When InSe (γ, R3m) is measured, the band gap is 1.25 eV (single crystal, 298 K, PL peak energy, exfoliated multilayer flake about 20 nm thick, photoluminescence). Within evGW0@r²SCAN, InSe (indium(II) selenide) [P63mc] is found to have a calculated E_gap of 1.3 eV.
Within HSE, YGa3 [Pm-3m] is found to have a calculated E_gap of 0.0 eV.
Within MVS, Lu2ScAuO6 [P-1] (lattice parameters set to Lu2ScCuO6 values) is found to have a calculated E_gap of 2.6 eV.
Within r²SCANh, MgAl2HfO6 [R3] is found to have a calculated E_gap of 6.9 eV.
Within HSE, Rb2GeBr2I2 [I4/mmm] (+1% isotropic strain within the (001) plane) is found to have a calculated E_gap of 1.8 eV.
Within CAM-B3LYP, Sr12Si3GeO4 [Pm] (+3% uniaxial strain along [001], other dimensions held) is found to have a calculated E_gap of 3.3 eV.
Within r²SCAN, UPtAs2 [P4/nmm] is found to have a calculated E_gap of 0.0 eV.
Within N12, Hf5SSe4Te5 [P3m1] (on the lattice of Pt5SSe4Te5) is found to have a calculated E_gap of 0.0 eV.